Compound & Case & Functional & Remark & ΔE‡ relative to the adsorbed reactants [eV] & Barrier height relative to the separated reactants [eV] & Reverse barrier from the adsorbed products [eV] \\
\hline
amorphous SiO2 with 4.1 × 10¹⁴ Si-CH3 groups/cm² & etch step (*O)3Si(CH3) + H2O(g) → (*O)3Si(OH) + CH4(g) (H2O replacing CH3), at the Si that starts bonded to O at 1.62, O at 1.64, O at 1.67 and C at 1.85 Å, whose 1.85 Å bond breaks, 1.45 nm² cell & RPBE//r2SCAN+rVV10 & r2SCAN+rVV10 missed its lab check on barriers; may include the release of crowding strain; one patch of a glass that a learned potential made; one site of one small amorphous model & 2.16 & 2.11 & 3.21 \\